DFT results

At the rVV10 level, C4H12F4O2Se2Sn2 (space group P-1) (at 0.5 GPa) shows a directional harmonic mean hole mass ⟨1/m$_{h}$*⟩⁻¹ of 2.413 m0.
At the HSE06+D3(BJ) level, C$_{2}$H$_{6}$Ca (space group P2$_{1}$/c) shows a calculated direct gap E$_{g}$,dir of 4.565 eV.
According to hybrid DFT (HSE06), ScZrCoSi2 (space group C2/m) (remark: doubtful: it includes the strain energy of another functional's geometry) has an E$_{form}$ of -0.84 eV/atom.
According to SevenNet-0 (machine-learned potential), BiVCl$_{6}$ (space group R-3) ([0001] axis strained uniaxially by +2%) has an E(ε) − E(0) of 0.919 meV per atom and an axial stress under uniaxial loading (tensile positive) of 0.540 GPa.
According to PET-OMat-S (machine-learned potential), TaCoNiGa (space group F-43m) has a volume of 13.2 Å^3/atom.
At the DFT (PBEsol) level, Mn$_{2}$Rh$_{3}$Sb (space group P-3m1) (+1.5% biaxial strain parallel to (0001)) (remark: doubtful) shows an E(ε) − E(0) of 7.023 meV per atom.
According to r2SCAN+D3(BJ), gray As (space group R-3m) (-1.2% biaxial strain parallel to (0001)) has an out-of-plane strain ε$_{⊥}$ for the (0001) orientation of 2.886 %.
At the BEEF-vdW level, Zr$_{2}$Nb$_{2}$Ge$_{3}$ (space group C2/m) (ε$_{biax}$ = +2.25% in the (001) plane, all other strains zero) shows a density of states N(E) averaged over approximately E$_{F}$ ± 0.2 eV of 0.463 states/eV per atom.